lithium zinc telluride (Li2Zn3Te4) (space group P-43m) (-1.6% biaxial strain parallel to (111)) was studied in PBEsol, where its calculated direct band gap equals 1.371 eV.
ordered InSe0.75S0.25 (space group R3m) (under 1 GPa) was studied in PBE+D3(BJ), where its calculated direct band gap equals 0.247 eV.
ordered Cd0.75Zn0.25Te (space group Pm) was studied in HSE06@PBE, where its calculated direct band gap equals 1.454 eV.
indium phosphide (InP) (-1% biaxial strain parallel to (001)) was studied in GW (G0W0@PBE), where its calculated direct band gap equals 0.916 eV. When unstrained InP (F-43m) is measured, the band gap is 1.3 eV (300 K).
Within PBE+D3(BJ), Ge5SiN8 (space group Pm) (+1% biaxial strain in the (100) plane) is found to have a calculated direct band gap of 2.540 eV.
Within PBE+D3, ordered CdSe0.5Te0.5 (space group P3m1) is found to have a calculated direct band gap of 0.257 eV.
Within PBEsol, CaAl2HfO6 (space group R32) is found to have a calculated direct band gap of 3.726 eV.
SnO (space group Pmn21) (+1% biaxial strain in the (010) plane, other dimensions held) was studied in HSE06@PBE, where its calculated direct band gap equals 2.652 eV. Measurements on unstrained SnO (P4/nmm) find a smallest direct gap of 2.5 eV.
Within HSE06, ordered Sc0.6In0.4N (space group R-3m) is found to have a calculated direct band gap of 3.104 eV.
Within HSE06, ordered Sn0.125Si0.875 (space group P-43m) ((001) biaxial strain, ε_∥ = +1%, ε_⊥ = 0) is found to have a calculated direct band gap of 0.759 eV.
Within r2SCAN+D3(BJ), SnBr4 (space group P21/c) is found to have a calculated direct band gap of 2.977 eV.
Within AM05, defect chalcopyrite ZnGa2S4 (space group I-4) (-1% biaxial strain parallel to (001)) is found to have a calculated direct band gap of 2.439 eV.
Cd2 Cl3 Cs2 I3 (space group P-4m2) (with the lattice vectors of Cs2Pb2Cl3I3) was studied in PBEsol (remark: doubtful: the gap is so narrow that the bands may be crossed or inverted), where its calculated direct band gap equals 0.285 eV.
Al1 As1 Ga2 P2 (space group P3m1) was studied in r²SCAN, where its calculated direct band gap equals 1.805 eV.
A 2D slab of Mo1 Se6 Te2 W3 (uniaxially strained in-plane by +1%, normal to a shortest lattice vector) was studied in HSE06@PBE, where its calculated direct band gap equals 1.846 eV.
WZ GaAs was studied in PBE, where its calculated direct band gap equals 0.156 eV. As measured, GaAs (zincblende, F-43m) has a band gap of 1.43 eV.